Simulation summary

tetragonal InTe [I4/mcm], (101)-oriented surface, 11.0 Å thick
functional: rev-vdW-DF2
IP: 4.75 eV

GeSb2S2Te2 [R3m], 2D sheet, 1 ML
functional: LDA
remark: doubtful
IP: 4.63 eV

Al3P2As [P3m1], (11-20)-oriented surface, 9.9 Å thick
functional: r²SCAN
IP: 5.83 eV

In2GaAs2Sb [Imm2], (010)-oriented surface, 12.9 Å thick
functional: HSEsol
IP: 4.99 eV

MgO [Fm-3m], (001)-oriented surface, 6.3 Å thick
functional: LDA
IP: 5.39 eV
measured: MgO (Fm-3m): ionisation energy = 6.7 eV (MIES)

α-quartz GeO2 [P3221], (0001)-oriented surface, 7.6 Å thick
functional: PBEsol
IP: 8.24 eV

Sr2HfSnO6 [I4/m], (100)-oriented surface, 11.5 Å thick
functional: PBEsol
IP: 5.81 eV

chalcopyrite MgSiAs2, (110)-oriented surface, 4.2 Å thick
functional: PBEsol
IP: 5.39 eV